Within r2SCAN, a Cu substitutional on Zn in BeZnS2 (I-42d, #122) (1/8 substitution) (remark: doubtful) is found to have a net μ_spin per cell of 0.997 μ_B.
The (001) surface of FeCo4Ni7 (P-1) (18.0 Å film) was studied in r2SCAN+rVV10, where its D(E) averaged from about 0.2 eV below to about 0.2 eV above E_F equals 0.823 states/eV per atom, its electron spin polarization in an energy window around E_F equals -68.24 % and its largest local spin magnetic moment μ_spin equals 3.080 μ_B.
Zr4PtCu (P4/mmm, #123) was studied in optB88-vdW (remark: doubtful: it includes the strain energy of another functional's geometry), where its ΔE_f equals -0.47 eV/atom.
Within TM, monoclinic Nb6C5 (C2/m, #12) is found to have a D(E) averaged from about 0.4 eV below to about 0.4 eV above E_F of 0.352 states/eV per atom.